formula	symmetry	case	theory	remark	result
LaAgSeTe	R-3m	-	r2SCAN	-	harmonic average of the effective mass of holes over crystal directions 0.765 m0
vanadium diselenide	R3m	pressurized to 3 GPa	r2SCAN+D3(BJ)	-	density of electronic states g(E) within roughly 0.2 eV on either side of the Fermi level 0.205 states/eV per atom; average Fermi velocity 1.696 10⁵ m/s; spin polarisation in the vicinity of the Fermi level -51.92 %; maximum spin magnetic moment on a single atom 1.053 μ_B
YInW2O8	P-3m1	-	PET-MAD-S 1.6 (machine-learned potential)	-	compression modulus 37 GPa
NaSr2LaSe4	P2/m	ε_biax = -1.5% in the (001) plane, all other strains zero	r2SCAN	-	mean nearest-neighbor separation 3.010 angstrom; shortest Se nearest-neighbour distance 2.975 angstrom; distance from selenium to the furthest atom in its first coordination sphere 3.119 angstrom
Zn3Se2Te	Pmm2	-	r2SCAN	-	harmonic average of the effective mass of holes over crystal directions 0.281 m0
Cd3Be2Se2Te3	R3m	-	PBEsol	-	electron effective mass m* 0.11 m0
VWCuPt	Pmmm	-	PET-OMat-S (machine-learned potential)	-	ΔHf -0.07 eV per atom
triiron aluminide	Fm-3m	-	PBEsol	-	atomic volume 11.3 Å^3/atom
antimony telluride	P21/m	-	r2SCAN	-	softest optical mode frequency at q = 0 (negative if unstable) 33.40 cm^-1
Pd2CdZn6	P-62m	-	rev-vdW-DF2	-	atomic volume 15.4 Å^3/atom
Ga3AlAs2Sb2	R3m	-	GAM	-	arithmetic mean of the Voigt and Reuss shear moduli 31.49 GPa; Young's modulus (Voigt–Reuss–Hill average) 76.66 GPa; stiffness matrix element C11 89.64 GPa; stiffness matrix element C12 25.12 GPa; stiffness matrix element C13 19.32 GPa; stiffness matrix element C33 99.82 GPa
Al3BN2P2	P-4m2	-	PET-OMAD-S (machine-learned potential)	-	stiffness matrix element C44 105.3 GPa; isotropic Poisson ratio (VRH) 0.286; Vickers hardness predicted by an empirical model 11.00 GPa; polycrystalline P-wave velocity 9.088 km s⁻¹; speed of sound (shear waves, polycrystal) 4.974 km s⁻¹; ΘD (elastic) 705.8 K
SrTeF6	C2/m	-	PET-MAD-S 1.6 (machine-learned potential)	-	softest optical mode frequency at q = 0 (negative if unstable) -63.55 cm^-1
CdHgSTe	Pmm2	-	LDA	-	softest optical mode frequency at q = 0 (negative if unstable) 13.44 cm^-1
Cs2SbO3F	I4mm	-	AM05	doubtful	electron effective mass m* 0.45 m0
chalcopyrite CuGaSe2	I-42d	+1.5% biaxial strain in the (110) plane	r2SCAN	-	strain-induced change in total energy 4.003 meV atom⁻¹; half-trace of the in-plane stress tensor (compression negative) 1.935 GPa